Calculated properties

Within DFT (PBEsol), MgZn4S3Se2 (Imm2) is found to have a hole effective mass (harmonic mean over directions) of 0.366 m_e.
C5H5NS3 (P-1) was studied in rVV10, where its hole effective mass (harmonic mean over directions) equals 3.380 m_e.
AlB3N3P (P-6m2) was studied in rev-vdW-DF2 (remark: doubtful: the gap is so narrow that the bands may be inverted), where its hole effective mass (harmonic mean over directions) equals 0.534 m_e.
Pb3Cd2S5 (I4/mmm) (+1.5% biaxial strain parallel to (100)) was studied in DFT (LDA) (remark: doubtful: the gap is so narrow that the bands may be inverted), where its hole effective mass (harmonic mean over directions) equals 0.238 m_e.
GaSeS (Pmna) was studied in DFT (PBEsol) (remark: doubtful: it relaxed to a cell whose proportions differ from the given one's by over 8%), where its hole effective mass (harmonic mean over directions) equals 0.640 m_e.
Within MS2, C4H3Cl2NS (P21/c) (under 1.5 GPa pressure) is found to have a hole effective mass (harmonic mean over directions) of 2.239 m_e.
Ag4TeO4S (P213) (under 10 GPa pressure) was studied in DFT (PBEsol), where its hole effective mass (harmonic mean over directions) equals 5.615 m_e.
Within MGGAC, C4H10 (P21/c) (-1.2% biaxial strain parallel to (001)) (remark: doubtful) is found to have a hole effective mass (harmonic mean over directions) of 3.214 m_e.